Calculated properties

When a free-standing 1.71 nm thick (0001) film of Ru (P63/mmc) (8 atomic layers, with 7.9 O atoms/nm² adsorbed in an ordered layer on the top face, 300 K, current along [1-100]) is calculated with DFT (r2SCAN) (remark: not checked against measurements), the ballistic-limit G/W is 28.4 G₀/nm, the specific ballistic conductance G_b/A is 1.29 ×10¹⁵ S/m², the conductance per unit cross section relative to bulk in the ballistic limit is 0.917, the ratio of electrical conductivity to that of the bulk for a common constant relaxation time is 0.662 and the ballistic conductance normalised by that of the bare film for the same transport direction is 0.862.
When an isolated 0.43 nm thick (111) slab of cubic ruthenium aluminide (Pm-3m) (conduction along [1-21] at 300 K, 5 layers of atoms, each face ending in aluminum) is calculated with DFT (r2SCAN) (remark: not checked against measurements; magnetic here, unlike the bulk, perhaps spuriously; functionals differ widely on its moments), the conductance per unit width in the ballistic limit (Fermi energy shifted by -0.2 eV) is 4.64 G₀/nm, the conductance per unit width in the ballistic limit (Fermi energy shifted by -0.1 eV) is 4.62 G₀/nm, the conductance per unit width in the ballistic limit (Fermi energy shifted by +0.1 eV) is 4.78 G₀/nm and the conductance per unit width in the ballistic limit (Fermi energy shifted by +0.2 eV) is 4.35 G₀/nm.
When an isolated 2.45 nm thick (111) slab of cubic cobalt disilicide (Fm-3m) ([1-21] transport at 300 K, 24 atomic layers, two Si-terminated surfaces with an as-cut outer Si–Co interlayer distance of 0.77 Å) is calculated with PBEsol on rescaled r2SCAN geometries (remark: not checked against measurements), the ballistic-limit G/W is 24.5 G₀/nm, the specific ballistic conductance G_b/A is 0.774 ×10¹⁵ S/m², the conductance per unit cross section relative to bulk in the ballistic limit is 0.946 and the ratio of electrical conductivity to that of the bulk for a common constant relaxation time is 0.763.
When an isolated 1.16 nm thick (100) slab of cubic iridium (Fm-3m) (6 layers of atoms, upper face decorated with ordered hydrogen adatoms (6.7 nm⁻²), J ∥ [001], T = 300 K) is calculated with DFT (r2SCAN) (remark: not checked against measurements), the conductance per unit width in the ballistic limit (Fermi energy shifted by -0.2 eV) is 21.6 G₀/nm, the conductance per unit width in the ballistic limit (Fermi energy shifted by -0.1 eV) is 20.4 G₀/nm, the conductance per unit width in the ballistic limit (Fermi energy shifted by +0.1 eV) is 20.9 G₀/nm and the conductance per unit width in the ballistic limit (Fermi energy shifted by +0.2 eV) is 21.1 G₀/nm.
When an isolated 0.56 nm thick (10-10) slab of hexagonal molybdenum phosphide (P-6m2) (thickness: 4 atomic layers, surfaces: nonequivalent, top termination: P, temperature: 300 K, current direction: [0001]) is calculated with PBEsol on rescaled r2SCAN geometries (remark: not checked against measurements), the conductance per unit width in the ballistic limit (Fermi energy shifted by -0.2 eV) is 7.07 G₀/nm, the conductance per unit width in the ballistic limit (Fermi energy shifted by -0.1 eV) is 6.14 G₀/nm, the conductance per unit width in the ballistic limit (Fermi energy shifted by +0.1 eV) is 4.67 G₀/nm and the conductance per unit width in the ballistic limit (Fermi energy shifted by +0.2 eV) is 5.02 G₀/nm.
When an isolated 1.83 nm thick (100) slab of cubic zirconium nitride (Fm-3m) (8 atomic layers thick, [001] transport direction, T = 300 K) is calculated with PBEsol + non-self-consistent spin-orbit coupling on rescaled r2SCAN geometries (remark: not checked against measurements), the conductance per unit width in the ballistic limit (Fermi energy shifted by -0.2 eV) is 21.3 G₀/nm, the conductance per unit width in the ballistic limit (Fermi energy shifted by -0.1 eV) is 21.8 G₀/nm, the conductance per unit width in the ballistic limit (Fermi energy shifted by +0.1 eV) is 22.4 G₀/nm and the conductance per unit width in the ballistic limit (Fermi energy shifted by +0.2 eV) is 23.6 G₀/nm.
We ran PBEsol on rescaled r2SCAN geometries on a free-standing 0.64 nm thick (110) film of IrAl (Pm-3m) (3 atomic layers, with 7.9 Cl atoms/nm² adsorbed in an ordered layer on the top face, 300 K, current along [001]) (remark: not checked against measurements; the adsorbed atoms are so close that they probably repel and overlap) and found that its ballistic-limit G/W is 7.12 G₀/nm, its specific ballistic conductance G_b/A is 0.869 ×10¹⁵ S/m², its conductance per unit cross section relative to bulk in the ballistic limit is 2.54, its ratio of electrical conductivity to that of the bulk for a common constant relaxation time is 2.18 and its ballistic conductance normalised by that of the bare film for the same transport direction is 0.804.
When an isolated 3.07 nm thick (111) slab of cubic scandium trialuminide (Pm-3m) (13 layers of atoms, upper face decorated with ordered hydrogen adatoms (3.5 nm⁻²), J ∥ [1-21], T = 300 K) is calculated with PBEsol on rescaled r2SCAN geometries (remark: not checked against measurements), the conductance per unit width in the ballistic limit (Fermi energy shifted by -0.2 eV) is 15.4 G₀/nm, the conductance per unit width in the ballistic limit (Fermi energy shifted by -0.1 eV) is 13.6 G₀/nm, the conductance per unit width in the ballistic limit (Fermi energy shifted by +0.1 eV) is 14.8 G₀/nm and the conductance per unit width in the ballistic limit (Fermi energy shifted by +0.2 eV) is 14.5 G₀/nm.
When an isolated 0.73 nm thick (11-20) slab of hexagonal tungsten carbide (P-6m2) (5 atomic layers thick, [1-100] transport direction, T = 300 K) is calculated with PBEsol + non-self-consistent spin-orbit coupling on rescaled r2SCAN geometries (remark: not checked against measurements; functionals differ widely on its moments), the conductance per unit width in the ballistic limit (Fermi energy shifted by -0.2 eV) is 2.54 G₀/nm, the conductance per unit width in the ballistic limit (Fermi energy shifted by -0.1 eV) is 2.71 G₀/nm, the conductance per unit width in the ballistic limit (Fermi energy shifted by +0.1 eV) is 3.22 G₀/nm and the conductance per unit width in the ballistic limit (Fermi energy shifted by +0.2 eV) is 3.73 G₀/nm.
We ran RPBE on rescaled r2SCAN geometries on an isolated 0.77 nm thick (100) slab of orthorhombic nickel monosilicide (Pnma) ([010] transport at 300 K, 12 atomic layers, two Si-terminated surfaces with an as-cut outer Si–Ni interlayer distance of 0.87 Å) (remark: not checked against measurements) and found that its conductance per unit width in the ballistic limit (Fermi energy shifted by -0.2 eV) is 7.88 G₀/nm, its conductance per unit width in the ballistic limit (Fermi energy shifted by -0.1 eV) is 7.02 G₀/nm, its conductance per unit width in the ballistic limit (Fermi energy shifted by +0.1 eV) is 5.95 G₀/nm and its conductance per unit width in the ballistic limit (Fermi energy shifted by +0.2 eV) is 5.73 G₀/nm.
We ran RPBE on rescaled r2SCAN geometries on an isolated 1.11 nm thick (100) slab of cubic tungsten (Im-3m) (7 atomic layers thick, [001] transport direction, T = 300 K) (remark: not checked against measurements; the relaxation wasn't fully converged; functionals differ widely on its moments) and found that its ballistic-limit G/W is 13.5 G₀/nm, its specific ballistic conductance G_b/A is 0.938 ×10¹⁵ S/m², its conductance per unit cross section relative to bulk in the ballistic limit is 1.04 and its ratio of electrical conductivity to that of the bulk for a common constant relaxation time is 0.533.
When an isolated 4.04 nm thick (111) slab of cubic nickel disilicide (Fm-3m) ([1-21] transport at 300 K, 39 atomic layers, two Si-terminated surfaces with an as-cut outer Si–Ni interlayer distance of 0.78 Å) is calculated with RPBE on rescaled r2SCAN geometries (remark: not checked against measurements), the ballistic-limit G/W is 27.2 G₀/nm, the specific ballistic conductance G_b/A is 0.512 ×10¹⁵ S/m², the conductance per unit cross section relative to bulk in the ballistic limit is 0.825 and the ratio of electrical conductivity to that of the bulk for a common constant relaxation time is 0.671.
When an isolated 0.59 nm thick (101) slab of tetragonal molybdenum disilicide (I4/mmm) (6 atomic layers, Si termination top and bottom, bulk-truncated d_12(Si–Mo) = 0.99 Å, ordered Cl adatoms (7.4 nm⁻²) on the top face only, 300 K, I ∥ [1-1-1]) is calculated with DFT (r2SCAN) (remark: not checked against measurements; the adsorbed atoms are so close that they probably repel and overlap), the conductance per unit width in the ballistic limit (Fermi energy shifted by -0.2 eV) is 2.23 G₀/nm, the conductance per unit width in the ballistic limit (Fermi energy shifted by -0.1 eV) is 2.59 G₀/nm, the conductance per unit width in the ballistic limit (Fermi energy shifted by +0.1 eV) is 2.70 G₀/nm and the conductance per unit width in the ballistic limit (Fermi energy shifted by +0.2 eV) is 2.45 G₀/nm.
When an isolated 1.76 nm thick (111) slab of cubic rhodium (Fm-3m) (8 layers of atoms, upper face decorated with ordered hydrogen adatoms (8 nm⁻²), J ∥ [10-1], T = 300 K) is calculated with DFT (r2SCAN) (remark: not checked against measurements; magnetic here, unlike the bulk, perhaps spuriously; functionals differ widely on its moments), the ballistic-limit G/W is 37.8 G₀/nm, the specific ballistic conductance G_b/A is 1.67 ×10¹⁵ S/m², the conductance per unit cross section relative to bulk in the ballistic limit is 0.720, the ratio of electrical conductivity to that of the bulk for a common constant relaxation time is 0.521 and the relative contribution of the majority spin channel to the total ballistic conductance is 50 %.
We ran RPBE on rescaled r2SCAN geometries on an isolated 1.1 nm thick (100) slab of cubic molybdenum (Im-3m) (7 layers of atoms, upper face decorated with ordered chlorine adatoms (10.1 nm⁻²), J ∥ [001], T = 300 K) (remark: not checked against measurements; the adsorbed atoms are so close that they probably repel and overlap) and found that its conductance per unit width in the ballistic limit (Fermi energy shifted by -0.2 eV) is 11.7 G₀/nm, its conductance per unit width in the ballistic limit (Fermi energy shifted by -0.1 eV) is 12.2 G₀/nm, its conductance per unit width in the ballistic limit (Fermi energy shifted by +0.1 eV) is 12.9 G₀/nm and its conductance per unit width in the ballistic limit (Fermi energy shifted by +0.2 eV) is 13.0 G₀/nm.
When an isolated 2.98 nm thick (001) slab of orthorhombic titanium disilicide (Fddd) (slab of 14 atomic planes at 300 K, current flow parallel to [1-10], indexed with a shortest and c longest) is calculated with PBEsol on rescaled r2SCAN geometries (remark: not checked against measurements), the conductance per unit width in the ballistic limit (Fermi energy shifted by -0.2 eV) is 21.1 G₀/nm, the conductance per unit width in the ballistic limit (Fermi energy shifted by -0.1 eV) is 19.6 G₀/nm, the conductance per unit width in the ballistic limit (Fermi energy shifted by +0.1 eV) is 18.2 G₀/nm and the conductance per unit width in the ballistic limit (Fermi energy shifted by +0.2 eV) is 19.2 G₀/nm.
We ran DFT (r2SCAN) on an isolated 0.76 nm thick (110) slab of cubic copper (Fm-3m) (6 layers of atoms, upper face decorated with ordered chlorine adatoms (5.5 nm⁻²), J ∥ [001], T = 300 K) (remark: not checked against measurements) and found that its ballistic-limit G/W is 8.23 G₀/nm, its specific ballistic conductance G_b/A is 0.841 ×10¹⁵ S/m², its conductance per unit cross section relative to bulk in the ballistic limit is 0.760, its ratio of electrical conductivity to that of the bulk for a common constant relaxation time is 0.575 and its ballistic conductance normalised by that of the bare film for the same transport direction is 0.800.